[r2SCAN+rVV10] Li2Ag4PbBr8 (space group C2/m, #12): shear modulus of elasticity = 12 GPa, Young's modulus E = 31 GPa
[r2SCAN meta-GGA] Ni4Be4P (space group R3m, #160): shear modulus of elasticity = 94.9 GPa, Young's modulus E = 242 GPa
[r2SCAN+rVV10] LiIrSe2 (space group R-3m, #166): shear modulus of elasticity = 31 GPa, Young's modulus E = 80 GPa
[r2SCAN meta-GGA] tin(II) sulfate (space group Pnma, #62): shear modulus of elasticity = 8 GPa, Young's modulus E = 20 GPa
[DFT (PBEsol)] Ir3Zn2Al (space group P-3m1, #164): shear modulus of elasticity = 113 GPa, Young's modulus E = 294 GPa
[DFT (PBEsol)] VWTc2 (space group Fm-3m, #225): shear modulus of elasticity = 135 GPa, Young's modulus E = 352 GPa
[r2SCAN meta-GGA] TlBaAg2Cu2Se4 (space group Cmm2, #35): shear modulus of elasticity = 16 GPa, Young's modulus E = 44 GPa
[r2SCAN meta-GGA] monoclinic tungsten(IV) oxide: shear modulus of elasticity = 142 GPa, Young's modulus E = 367 GPa
[r2SCAN meta-GGA] Hf2WC3 (space group R-3m, #166): shear modulus of elasticity = 188 GPa, Young's modulus E = 464 GPa
[r2SCAN+rVV10] Ca2GeSe3 (space group P-3m1, #164): shear modulus of elasticity = 38 GPa, Young's modulus E = 93 GPa
[r2SCAN+U+rVV10] spinel magnesium cobaltite: shear modulus of elasticity = 85 GPa, Young's modulus E = 225 GPa
[r2SCAN meta-GGA] NaTh2Si6N11 (space group P4bm, #100): shear modulus of elasticity = 91 GPa, Young's modulus E = 226 GPa
[r2SCAN+U] Y4Cr2NbSbO14 (space group P222_1, #17): shear modulus of elasticity = 106 GPa, Young's modulus E = 267 GPa
[r2SCAN+D4] Ga3SiTe2 (space group R3m, #160): shear modulus of elasticity = 17 GPa, Young's modulus E = 43 GPa
[r2SCAN+U] Dy2AlVO6 (space group P2_1/c, #14): shear modulus of elasticity = 92 GPa, Young's modulus E = 242 GPa
[r2SCAN meta-GGA] ScGa2Al (space group P4/mmm, #123): shear modulus of elasticity = 58 GPa, Young's modulus E = 142 GPa
[r2SCAN meta-GGA] Mo3FeNi2N (space group Fd-3m, #227): shear modulus of elasticity = 120 GPa, Young's modulus E = 311 GPa
[r2SCAN+rVV10] Tl2ReTcS4 (space group P1): shear modulus of elasticity = 12 GPa, Young's modulus E = 31 GPa
[r2SCAN+U] manganese(II) metasilicate (space group P2_1/c, #14): shear modulus of elasticity = 48 GPa, Young's modulus E = 121 GPa
[r2SCAN meta-GGA] La2Si2P5H (space group P2_1, #4): shear modulus of elasticity = 42 GPa, Young's modulus E = 104 GPa
[r2SCAN+rVV10] gallium sesquitelluride (space group Cc, #9): shear modulus of elasticity = 20 GPa, Young's modulus E = 49 GPa
[r2SCAN meta-GGA] RuAl3 (space group P4_2/mnm, #136): shear modulus of elasticity = 73 GPa, Young's modulus E = 183 GPa
[r2SCAN meta-GGA] YGaAs2 (space group Pna2_1, #33): shear modulus of elasticity = 36 GPa, Young's modulus E = 90 GPa
[r2SCAN+rVV10] ScIn3Ti2Se10 (space group C2/m, #12): shear modulus of elasticity = 23 GPa, Young's modulus E = 59 GPa